Simulation summary

Compound & System & Functional & Remark & Binding energy (positive if bound) relative to interstitial H 6.5 Å into the Si (Fermi level at the VBM of Si) [eV] & Binding energy (positive if bound) relative to interstitial H 6.5 Å into the Si (Fermi level at mid-gap of Si) [eV] & Binding energy (positive if bound) relative to interstitial H 6.5 Å into the Si (Fermi level at the CBM of Si) [eV] \\
\hline
HfO2/SiO2 on Si(110) & Si dangling bond (backed by three Si, a centre of the Pb family) with added H near the interface, 0.9 Å into the Si from interface 1, the upper (110) face of Si against SiO2 & HSE06 hybrid DFT & one site in one model; a lower structure may be missing; this method missed its lab check & 1.27 & 2.15 & 2.03 \\